Computed values

formula  symmetry  system  observed  functional  remark  result
HgZn3S4  P-4m2  -2.4% biaxial strain in the (001) plane  -  CHGNet 0.3.0 (machine-learned potential)  without LO-TO splitting  highest-frequency Γ mode without LO–TO splitting 288 cm-1
VWO5  Pmn21  -  -  MACE-MPA-0 (machine-learned potential)  -  atomic volume 13.5 Å³/atom
titanium nitride TiN  -  -  bulk modulus = 292 GPa  LDA  -  bulk modulus B_0 326 GPa
GeSiO4  P63  on the lattice of SnSiO4  -  PBE  -  mean nearest-neighbour (NN) spacing 1.670 Å; mean Ge-site bond distance (CN = 4) 1.773 Å